crystal & theory & magnetic moment [μB per atom] \\
\hline
rock-salt CeN & DFT-PBEsol & 0.0 \\